Within DFT-r2SCAN, HfSn4O6 in P-421c is found to have a V/N of 21.8 Å3/atom.

Within DFT-HSE06, Al<sub>2</sub>V<sub>4</sub>O<sub>13</sub> in #12 is found to have a ΔE<sub>f</sub> of -2.55 eV atom⁻¹.

Cd16Zn15InNTe31 in Cm was studied in HSEsol, where its calculated band-gap energy equals 1.36 eV.

Within DFT-r2SCAN, CdGeN<sub>2</sub> in #122 is found to have a V/N of 13.1 Å3/atom.

ZrAs<sub>2</sub> in #58 was studied in DFT-r2SCAN, where its mass density equals 6.75 g/cm3, its decomposition energy (negative if stable) equals 48 meV/atom, its E<sub>coh</sub> equals 4.72 eV atom⁻¹ and its DOS at the Fermi level equals 0.09 per eV per atom.

Within DFT-r2SCAN, Pd<sub>4</sub>VMo<sub>7</sub>N<sub>6</sub> in #187 is found to have a mass density of 9.82 g/cm3, a decomposition energy (negative if stable) of 32 meV/atom, an E<sub>coh</sub> of 5.40 eV atom⁻¹ and a DOS at the Fermi level of 0.52 per eV per atom.

Within DFT-HSE06, ordered Mg<sub>1.5</sub>Zn<sub>7.5</sub>GeF<sub>20</sub> in #6 is found to have a V/N of 12.0 Å3/atom.

Hf<sub>3</sub>PdAl<sub>2</sub> in #227 was studied in DFT-r2SCAN, where its V/N equals 18.3 Å3/atom.

LaNiAl in #189 was studied in DFT-r2SCAN, where its V/N equals 20.1 Å3/atom.

ZnBe<sub>3</sub>Se<sub>4</sub> in #8 was studied in r2SCAN+rVV10, where its net spin moment equals 0.00 μ_B/atom.

Within DFT-r2SCAN, a (130)-oriented GdAl surface in #57 is found to have an electron work function of 3.40 eV.

Within DFT-r2SCAN, KZr<sub>2</sub>V<sub>3</sub>O<sub>12</sub> in #167 is found to have a ΔE<sub>f</sub> of -2.96 eV atom⁻¹.

Within DFT-PBEsol, CeZr2CN2 in C2/m is found to have a shear elastic modulus of 139 GPa and a Young's modulus of 343 GPa.

Mg<sub>2</sub>CuIn<sub>8</sub> in #123 was studied in DFT-r2SCAN, where its B<sub>0</sub> equals 49 GPa.

Within DFT-r2SCAN, CaAcRu<sub>2</sub>Ge<sub>2</sub> in #51 (no spin) is found to have a mass density of 7.56 g/cm3, an E<sub>coh</sub> of 4.94 eV atom⁻¹ and a DOS at the Fermi level of 0.507 per eV per atom.

triclinic TaPd7Zn7KF48 in No. 1 was studied in r2SCAN0, where its net spin moment equals 0.00 μ_B/atom.

TaIr7 in P4/mmm (no spin) was studied in DFT-r2SCAN, where its V/N equals 14.5 Å3/atom.

a (211)-oriented Ca<sub>3</sub>Pd<sub>12</sub>Ag surface in #229 was studied in r2SCAN+rVV10, where its E<sub>surf</sub> equals 1.60 J/m^2.

Within r2SCAN+rVV10, a neutral silver vacancy in Ag<sub>4</sub>PbMg<sub>13</sub>In<sub>2</sub>Te<sub>20</sub> in #82 is found to have a ΔM<sub>tot</sub> per vacancy of 0.00 μB.

Within DFT-HSE06, Ge<sub>18</sub>AsN<sub>23</sub> in #6 is found to have a mass density of 5.37 g/cm3.

Within HSE06+D3, HgGaBS4 in I-4 is found to have a V/N of 18.6 Å3/atom.

Within DFT-r2SCAN, BaLa<sub>2</sub>Cu<sub>2</sub>O<sub>7</sub> in #139 is found to have a mass density of 6.99 g/cm3, a decomposition energy (negative if stable) of 6 meV/atom and an E<sub>coh</sub> of 5.50 eV atom⁻¹.

Within r2SCAN+U, II-Ni<sub>4</sub>Nb<sub>2</sub>O<sub>9</sub> is found to have a net spin moment of 0.00 μ_B/atom.

Within r2SCAN+U, LaBiMg<sub>17</sub>O<sub>20</sub> in #11 is found to have a mass density of 4.45 g/cm3 and a decomposition energy (negative if stable) of 41 meV/atom.

Within DFT-r2SCAN, Zr5TlC4Sb in P-6m2 is found to have a net spin moment of 0.00 μ_B/atom.

NbSi in #63 was studied in DFT-r2SCAN, where its net spin moment equals 0.00 μ_B/atom.

Mg<sub>9</sub>Ni<sub>4</sub>Cu<sub>5</sub>Sb<sub>9</sub> in #119 was studied in r2SCAN+rVV10, where its ΔE<sub>f</sub> equals -0.39 eV atom⁻¹.

Within r2SCANh, rhombohedral BiAl(BO3)2 in R-3 is found to have a V/N of 10.1 Å3/atom.

BaAg2SnS4 in I222 was studied in DFT-r2SCAN, where its ion-clamped dielectric constant (r²SCAN) equals 5.95.

Within r2SCAN+rVV10, Sc<sub>4</sub>Cr<sub>5</sub>MoO<sub>24</sub> in #18 is found to have a mass density of 2.81 g/cm3, a decomposition energy (negative if stable) of 0 meV/atom and an E<sub>coh</sub> of 5.70 eV atom⁻¹.

a (01-18)-oriented Ti<sub>3</sub>Co<sub>4</sub>Be<sub>7</sub>Si surface in #166 was studied in DFT-r2SCAN, where its electron work function equals 4.19 eV.

Within DFT-r2SCAN, Ba5Sb2O2 in Amm2 is found to have a ΔE<sub>f</sub> of -1.97 eV atom⁻¹.